Simulation summary

BaPdSbO6 [#149] was studied in r²SCAN, where its density of states within about 0.4 eV of the Fermi energy equals 0.610 states/eV per atom. Within HSE, a titanium-on-zirconium substitution (Ti_Zr) in Zr2V3Mn [#166] (1-in-8 replacement) is found to have a density of states within about 0.4 eV of the Fermi energy of 0.783 states/eV per atom. A neutral molybdenum-site vacancy (V_Mo) in MoCo3 [#139] (supercell size: 32 atoms) was studied in SOGGA, where its density of states within about 0.4 eV of the Fermi energy equals 1.246 states/eV per atom, its spin polarization around the Fermi energy equals -28.45 %, its cell spin magnetic moment equals 18.93 μ_B and its largest on-site spin moment equals 1.317 μ_B. Within HSE, ZrTi2MoN2 [#10] is found to have a density of states within about 0.4 eV of the Fermi energy of 0.314 states/eV per atom. Within GGA-PBEsol, Rh6B2Sn3Bi2 [#189] is found to have a density of states within about 0.4 eV of the Fermi energy of 0.427 states/eV per atom. Within GGA-PBEsol, Y substituting for Pu in PuBi [Fm-3m] (1 in 16) is found to have a density of states within about 0.4 eV of the Fermi energy of 3.616 states/eV per atom, a spin polarization around the Fermi energy of 92.56 %, a cell spin magnetic moment of 76.22 μ_B and a largest on-site spin moment of 4.968 μ_B. Within LDA, SnSi3CGe3 [#25] is found to have a density of states within about 0.4 eV of the Fermi energy of 0.142 states/eV per atom. A tantalum-on-scandium substitution (Ta_Sc) in CrB-type scandium monosilicide (1-in-14 replacement) was studied in r2SCAN+SOC, where its density of states within about 0.4 eV of the Fermi energy equals 0.474 states/eV per atom. A neutral Au vacancy in Mg3Au2Zn2 [Cmmm] (28-atom cell) was studied in MS1, where its density of states within about 0.4 eV of the Fermi energy equals 0.280 states/eV per atom. Neutral antimony on the bismuth site (Sb_Bi) in BiSbAs2 [#6] (supercell size: 32 atoms) was studied in r2SCAN+SOC, where its density of states within about 0.4 eV of the Fermi energy equals 0.146 states/eV per atom. A tin-on-aluminum substitution (Sn_Al) in Mg3ZnAl3 [#176] (1-in-12 replacement) was studied in LDA, where its density of states within about 0.4 eV of the Fermi energy equals 0.393 states/eV per atom. Within HSE12s, TaRu3B [#221] is found to have a density of states within about 0.4 eV of the Fermi energy of 0.201 states/eV per atom. Ni substituting for Pt in CoPt2 [I4/mmm] (1 in 18) was studied in r²SCAN, where its density of states within about 0.4 eV of the Fermi energy equals 0.759 states/eV per atom, its spin polarization around the Fermi energy equals -50.38 %, its cell spin magnetic moment equals 25.63 μ_B and its largest on-site spin moment equals 2.233 μ_B. A neutral aluminum-site vacancy (V_Al) in SrAlSi2 [#164] (supercell size: 32 atoms) was studied in GGA-PBEsol, where its density of states within about 0.4 eV of the Fermi energy equals 0.340 states/eV per atom. Within HSEsol, a gold-on-silver substitution (Au_Ag) (site 5 of 5) in Co4Ag5Cu3 [#156] (x_Au = 20%) is found to have a density of states within about 0.4 eV of the Fermi energy of 0.303 states/eV per atom, a spin polarization around the Fermi energy of -26.48 %, a cell spin magnetic moment of 8.417 μ_B and a largest on-site spin moment of 2.269 μ_B. A silicon-on-arsenic substitution (Si_As) (site 2 of 4) in Ga3Al4N3As4 [#44] (x_Si = 25%) was studied in r²SCAN (remark: doubtful), where its density of states within about 0.4 eV of the Fermi energy equals 0.143 states/eV per atom. Neutral rhodium on the gallium site (Rh_Ga) (5-fold site) in LaRhGa3 [#107] (supercell size: 25 atoms) was studied in r2SCAN+D3(BJ)-ATM, where its density of states within about 0.4 eV of the Fermi energy equals 0.539 states/eV per atom. Within GGA-PBEsol, a tin-on-phosphorus substitution (Sn_P) (next to 1 Al and 3 Ga) in Ga7AlN6P2 [#156] (1-in-8 replacement) is found to have a density of states within about 0.4 eV of the Fermi energy of 0.090 states/eV per atom. Within HSE, Al substituting for Sn (next to 6 Ag and 6 Sn) in Au2Ag7Sn3 [Amm2] (1 in 9) is found to have a density of states within about 0.4 eV of the Fermi energy of 0.262 states/eV per atom. Within HSE, a neutral tellurium-site vacancy (V_Te) (site 2 of 4) in Ba2GeTe5 [#8] (supercell size: 32 atoms) is found to have a density of states within about 0.4 eV of the Fermi energy of 0.077 states/eV per atom. Within r²SCAN, a neutral hafnium-site vacancy (V_Hf) (6-fold site) in Hf3Si2 [#127] (supercell size: 30 atoms) is found to have a density of states within about 0.4 eV of the Fermi energy of 0.612 states/eV per atom. Within BEEF-vdW, Bi substituting for Sb in YZrSb [I4/mmm] (1 in 10) is found to have a density of states within about 0.4 eV of the Fermi energy of 0.959 states/eV per atom. La substituting for Sr in infinite-layer SrCuO2 [P4/mmm] (1 in 8) was studied in SOGGA, where its density of states within about 0.4 eV of the Fermi energy equals 0.171 states/eV per atom. Within r²SCAN, Nb5V [#12] is found to have a density of states within about 0.4 eV of the Fermi energy of 1.385 states/eV per atom. CaMgCu2P2 [#164] was studied in HSE, where its density of states within about 0.4 eV of the Fermi energy equals 0.038 states/eV per atom. A neutral Sn vacancy in Pt5SnP [P4/mmm] (28-atom cell) was studied in GGA-PBEsol, where its density of states within about 0.4 eV of the Fermi energy equals 0.276 states/eV per atom. A palladium-on-iridium substitution (Pd_Ir) (next to 8 Ir and 4 Ru) in RuIr3 [#123] (1-in-24 replacement) was studied in r2SCAN+rVV10, where its density of states within about 0.4 eV of the Fermi energy equals 0.885 states/eV per atom. Within LDA, Bi substituting for Ti (site 1 of 2) in ZrTi3N4 [Pmmm] (1 in 12) is found to have a density of states within about 0.4 eV of the Fermi energy of 0.372 states/eV per atom. Within r²SCAN, a cadmium-on-palladium substitution (Cd_Pd) (10-fold site) in Pd3S [#63] (1-in-24 replacement) is found to have a density of states within about 0.4 eV of the Fermi energy of 0.485 states/eV per atom. A neutral molybdenum-site vacancy (V_Mo) (next to 4 Mo and 4 Ta) in Ta2Mo3 [#166] (supercell size: 35 atoms) was studied in HSE, where its density of states within about 0.4 eV of the Fermi energy equals 0.485 states/eV per atom. A gold-on-rhodium substitution (Au_Rh) (site 4 of 5) in VFeRh14 [#123] (1-in-28 replacement) was studied in BEEF-vdW, where its density of states within about 0.4 eV of the Fermi energy equals 1.228 states/eV per atom, its spin polarization around the Fermi energy equals 1.98 %, its cell spin magnetic moment equals 6.901 μ_B and its largest on-site spin moment equals 2.939 μ_B. A gallium-on-beryllium substitution (Ga_Be) (next to 10 Be, 1 Ni and 3 Zn) in Be6NiZn [#166] (1-in-24 replacement) was studied in r2SCAN+rVV10, where its density of states within about 0.4 eV of the Fermi energy equals 0.175 states/eV per atom.